First-principles data

formula	space group	case	theory	remark	result
In2 Ir1 O6	Pnnm	-	PBEsol	without LO-TO splitting	highest-frequency Γ mode without LO–TO splitting 706 cm-1
NiAs-type SnCu	P63/mmc	As substituting for Cu, 25% As	HSE06	-	electronic DOS in a window of about ±0.4 eV centered on the Fermi energy 0.349 states/eV per atom
Au5 Ba2 Pt5	Pmmm	Ca<sub>Ba</sub> (next to 6 Au and 12 Pt), 1 in every 4 substituted	HLE17	-	electronic DOS in a window of about ±0.4 eV centered on the Fermi energy 0.328 states/eV per atom
Ca3 Hg2 P4	C2/m	-	r2SCAN	-	cell volume per atom 22.2 Å³/atom